DFT results

BaPd2Ge (P63/mmc), neutral Pd vacancy, 32-atom cell | GGA-PBEsol | density of states within about 0.4 eV of the Fermi level: 0.570 states/eV per atom
Ti-In compound Ti5In (P-62m) | r²SCAN | volume: 18 Å³ per atom
KNaLaTaO5 (P4/nmm), Nb-for-Ta substitution, 1 out of 4 | HSE | lattice constant a: 5.798 Å | lattice constant c: 8.318 Å | mean distance from the doped site to its 5 nearest neighbours: 1.925 Å | change in volume per atom: -0.118 %
hafnium selenide Hf2Se3 (P-31c), neutral Hf self-interstitial, 40-atom supercell | vdW-DF-C09 | density of states within about 0.4 eV of the Fermi level: 0.509 states/eV per atom
cesium lithium bromide Cs3Li2Br5 (Cm), S-for-Br substitution (3-fold site), 1 out of 15 | r²SCAN | net spin moment of the cell: 1 μB | largest spin moment on one atom: 0.623 μB
In3PAs2 (P3m1), neutral In vacancy defect (site 6 of 6), 48-atom simulation cell, with respect to the elemental phases | SevenNet-0+D3(BJ) (machine-learned potential) | formation energy: 1.6 eV
indium aluminum sulfide InAlS3 (Cmc21) | evGW0@r²SCAN | theoretical band gap: 3.5 eV
Nb-Ru-Zn compound Nb4Ru5Zn (P4/mmm), (110) surface, t_film = 6.7 Å | r²SCAN | mean distance to the nearest neighbour: 2.603 Å | distance between the film's outermost nuclei: 4.924 Å | shortest distance between two atoms: 2.524 Å